Simulation summary

Compound & Case & Method & Remark & E$_{TS}$ − E(separately adsorbed products) [eV] \\
\hline
surface reaction N$_2$O(ads) → NO(ads) + N(ads) on Ir(111) precovered with 1.9 ethylcyclopentadienyl groups per nm² & 1.61 nm² cell & RPBE//rev-vdW-DF2 & the layer rearranges into a lower form than its reference & 1.54 \\